{"compound": "amorphous GeSe2", "system": "one triplet O2 molecule, at one cell's lowest site, centred 3.39 Å from the nearest atom of the undisturbed glass, closest contact O to Se 3.38 Å, at rest", "method": "r2SCAN+rVV10", "remark": "a learned potential made the glass; the search can miss sites where the gas takes an electron or reacts", "Bader charge q_mol of the molecule [e]": -0.07, "fraction of the free-molecule spin retained on the molecule": 0.98, "guest molecule bond length [angstrom]": 1.226, "maximum displacement magnitude among the glass matrix atoms [angstrom]": 0.15, "E_strain (glass) [eV]": 0.01}
{"compound": "amorphous phase of HfAl2O5", "system": "one H2 molecule, site of lowest insertion energy in one supercell, nearest atom of the unperturbed glass 2.3 Å from its center, tightest contact H–O 2.27 Å, thermal motion neglected", "method": "r2SCAN+rVV10", "remark": "a learned potential made the glass; for the intact gas, which may also react with the glass", "Bader charge q_mol of the molecule [e]": -0.03, "guest molecule bond length [angstrom]": 0.760, "maximum displacement magnitude among the glass matrix atoms [angstrom]": 0.12, "E_strain (glass) [eV]": 0.06}
{"compound": "organosilicate glass (SiCOH) with 25% of its bridges as Si-CH2-Si (Si32C16O48H32 model)", "system": "one NH3 molecule, at one cell's bottleneck, in a ring of 10 Si, 3 C and 7 O atoms, centred 2.07 Å from the nearest atom of the undisturbed glass, closest contact H to O 1.94 Å, at the transition state", "method": "r2SCAN+rVV10", "remark": "the glass is a bond-switching model", "Bader charge q_mol of the molecule [e]": 0.02, "internuclear distance of the longest bond in the molecule [angstrom]": 1.017, "maximum displacement magnitude among the glass matrix atoms [angstrom]": 0.94, "E_strain (glass) [eV]": 0.49}
{"compound": "amorphous phase of LaAlO3", "system": "one N2 molecule, site of lowest insertion energy in one supercell, nearest atom of the unperturbed glass 2.39 Å from its center, tightest contact N–Al 2.25 Å, thermal motion neglected", "method": "r2SCAN+rVV10", "remark": "a learned potential made the glass; bonds of the glass change", "Bader charge q_mol of the molecule [e]": -0.13, "guest molecule bond length [angstrom]": 1.113, "maximum displacement magnitude among the glass matrix atoms [angstrom]": 2.03, "E_strain (glass) [eV]": 0.47, "ΔE_strain remaining in the host after gas removal [eV]": 0.18}
{"compound": "amorphous SiO2 with one OH group to six Si (modelled as Si36O75H6)", "system": "one Cl2 molecule, at one cell's bottleneck, centred 0.73 Å from the nearest atom of the undisturbed glass, closest contact Cl to H 2.31 Å, at the transition state", "method": "r2SCAN+rVV10", "remark": "the glass is a bond-switching model", "Bader charge q_mol of the molecule [e]": 0.02, "guest molecule bond length [angstrom]": 1.974, "maximum displacement magnitude among the glass matrix atoms [angstrom]": 3.21, "E_strain (glass) [eV]": 0.95}
{"compound": "amorphous As2Se3", "system": "one NO molecule, at one cell's bottleneck, centred 2.4 Å from the nearest atom of the undisturbed glass, closest contact N to Se 2.61 Å, at the transition state", "method": "r2SCAN+rVV10", "remark": "a learned potential made the glass; the search can miss sites where the gas takes an electron or reacts", "Bader charge q_mol of the molecule [e]": -0.19, "fraction of the free-molecule spin retained on the molecule": 0.85, "guest molecule bond length [angstrom]": 1.178, "maximum displacement magnitude among the glass matrix atoms [angstrom]": 1.02, "E_strain (glass) [eV]": 0.50}
{"compound": "OSG network (SiCOH) of composition Si22C22O33H66 with as many CH3 groups as silicon atoms", "system": "one Cl2 molecule, site of lowest insertion energy in one supercell, nearest atom of the unperturbed glass 2.24 Å from its center, tightest contact Cl–O 2.68 Å, thermal motion neglected", "method": "r2SCAN+rVV10", "remark": "the glass is a bond-switching model; for the intact gas, which may also react with the glass", "Bader charge q_mol of the molecule [e]": -0.05, "guest molecule bond length [angstrom]": 2.000, "maximum displacement magnitude among the glass matrix atoms [angstrom]": 1.24, "E_strain (glass) [eV]": 0.20}
{"compound": "a-SiO_x with x = 1.5 (simulation cell: Si44O66)", "system": "one N2 molecule, site of lowest insertion energy in one supercell, nearest atom of the unperturbed glass 3.11 Å from its center, tightest contact N–O 3.08 Å, thermal motion neglected", "method": "r2SCAN+rVV10", "remark": "the glass is a bond-switching model", "Bader charge q_mol of the molecule [e]": -0.01, "guest molecule bond length [angstrom]": 1.112, "maximum displacement magnitude among the glass matrix atoms [angstrom]": 0.05, "E_strain (glass) [eV]": 0.00}
{"compound": "amorphous phase of Na2Si2O5", "system": "one H2 molecule, site of lowest insertion energy in one supercell, nearest atom of the unperturbed glass 2.38 Å from its center, tightest contact H–O 2.15 Å, thermal motion neglected", "method": "r2SCAN+rVV10", "remark": "a learned potential made the glass", "Bader charge q_mol of the molecule [e]": -0.02, "guest molecule bond length [angstrom]": 0.759, "maximum displacement magnitude among the glass matrix atoms [angstrom]": 0.18, "E_strain (glass) [eV]": 0.02}
{"compound": "amorphous phase of GeS2", "system": "one CO2 molecule, site of lowest insertion energy in one supercell, nearest atom of the unperturbed glass 1.25 Å from its center, tightest contact O–S 3.12 Å, thermal motion neglected", "method": "r2SCAN+rVV10", "remark": "a learned potential made the glass; a structure isn't fully relaxed", "Bader charge q_mol of the molecule [e]": -0.05, "internuclear distance of the longest bond in the molecule [angstrom]": 1.171, "maximum displacement magnitude among the glass matrix atoms [angstrom]": 3.08, "E_strain (glass) [eV]": 0.09, "ΔE_strain remaining in the host after gas removal [eV]": 0.06}
{"compound": "amorphous phase of GeO2", "system": "one HF molecule, site of lowest insertion energy in one supercell, nearest atom of the unperturbed glass 2.54 Å from its center, tightest contact H–O 1.59 Å, thermal motion neglected", "method": "r2SCAN+rVV10", "remark": "a learned potential made the glass", "Bader charge q_mol of the molecule [e]": -0.04, "guest molecule bond length [angstrom]": 0.971, "maximum displacement magnitude among the glass matrix atoms [angstrom]": 0.35, "E_strain (glass) [eV]": 0.17}